{"compound": "tetragonal LaW2SiGeC", "space_group": "P4mm", "system": "on the lattice of LaCr2SiGeC", "method": "WC", "N(E) within ~0.2 eV of E_F [states/eV per atom]": 0.547}
{"compound": "hexagonal Ba2PtNiSb2", "space_group": "P-6m2", "method": "MACE-MPA-0 (machine-learned potential)", "elastic stiffness constant C44 [GPa]": 21.64, "polycrystalline Poisson's ratio ν (Hill average)": 0.313, "longitudinal acoustic velocity (polycrystalline average) [km s⁻¹]": 3.292, "S-wave velocity of the polycrystalline material [km s⁻¹]": 1.717, "Debye temperature (elastic) [K]": 185.3}
{"compound": "tetragonal BaAg2InSe4", "space_group": "I-42m", "method": "r²SCAN", "enthalpy of formation [eV atom⁻¹]": -0.90}
{"compound": "Ga4BSbAs4", "space_group": "Imm2", "method": "SCAN", "remark": "doubtful: it includes the strain energy of another functional's geometry", "enthalpy of formation [eV atom⁻¹]": -0.16}
{"compound": "rhombohedral Na2Mn3Cl8", "space_group": "R-3m", "system": "spins parallel", "method": "AM05", "magnetization M [μ_B/atom]": 1.15}
{"compound": "tetragonal Ti2Nb2WRu3", "space_group": "I4mm", "method": "r²SCAN", "ρ [g cm⁻³]": 10.32, "average distance from each atom to its closest neighbor [angstrom]": 2.697, "a [angstrom]": 4.429, "cell length c [angstrom]": 25.21}
{"compound": "tetragonal CsCuF3", "space_group": "P4/mbm", "method": "r²SCAN", "volume [Å3/atom]": 16.3}
{"compound": "Zr4Si2CN", "space_group": "P-3m1", "method": "DFT-LDA", "enthalpy of formation [eV atom⁻¹]": -1.21}
{"compound": "triclinic C14H18Br2At2N2", "space_group": "P-1", "system": "+1.5% uniaxial strain along [100]", "method": "B1WC", "calculated minimum direct energy gap [eV]": 3.445}
{"compound": "cubic copper(I) tetracyanoborate (CuBC4N4)", "space_group": "P-43m", "method": "HSE", "volume [Å3/atom]": 16.1}
{"compound": "trigonal InBP2", "space_group": "P3m1", "system": "+1.5% biaxial strain in the (0001) plane, other dimensions held", "method": "SCAN+rVV10", "N(E) within ~0.2 eV of E_F [states/eV per atom]": 0.065}
{"compound": "Nd2BiO2", "space_group": "I4/mmm", "method": "GGA-PBEsol", "magnetization M [μ_B/atom]": 1.23}